First-principles data

At the PET-MAD-S 1.6 (machine-learned potential) level, Hf4Mg3Zr2 (space group P-1, no. 2) (at 2 GPa) (remark: without LO-TO splitting) shows a top optical phonon of 240 cm⁻¹.
According to GGA-PBEsol, Ga3AlBP5 (space group R3m) (-2.25% uniaxial strain along [11-20], other dimensions held) (remark: without LO-TO splitting) has a top optical phonon of 709 cm⁻¹.
According to GGA-PBEsol, FeSi-type ruthenium monosilicide (+3% uniaxial strain along [001]) (remark: without LO-TO splitting) has a top optical phonon of 446 cm⁻¹.
According to r²SCAN, BeMgSe2 (space group P-4m2, no. 115) (remark: without LO-TO splitting) has a top optical phonon of 507 cm⁻¹.
According to GGA-PBEsol, Cd3HgTe6Zn2 (space group P3m1, no. 156) (at 1.5 GPa) (remark: without LO-TO splitting) has a top optical phonon of 195 cm⁻¹.
At the PET-OMat-S (machine-learned potential) level, La2PSb (space group P4/mmm, no. 123) (on the lattice of La2AsSb) (remark: without LO-TO splitting) shows a top optical phonon of 147 cm⁻¹.
At the r²SCAN level, BaNiSn3 (space group I4mm, no. 107) (remark: without LO-TO splitting) shows a top optical phonon of 192 cm⁻¹.
At the HSE06 level, NiPdSn (space group P4/nmm, no. 129) (remark: without LO-TO splitting) shows a top optical phonon of 242 cm⁻¹.